Computed values

thermal ALD of Ru on Ru(10-15) using Ru(DMPD)2 and H2, doses: 10 Pa for 2 s then 100 Pa for 10 s, with 5 s purges, dmpd: 2,4-dimethylpentadienyl | a mean-field microkinetic model on RPBE//rev-vdW-DF2 (worse than guessing on published processes) (remark: this model missed its lab check; every site acts as a step edge in the model; the precursor already loosens a ligand as it lands; the model has no sink for the precursor's carbon, so any that stays limits growth; no growth of Ru, with solid C favoured; that may be false, as this functional puts deposition too far uphill) | net Ru deposition per ALD cycle at 200 °C 0.084 atoms/nm² | net Ru deposition per ALD cycle at 300 °C 0.073 atoms/nm² | net Ru deposition per ALD cycle at 400 °C 0.029 atoms/nm²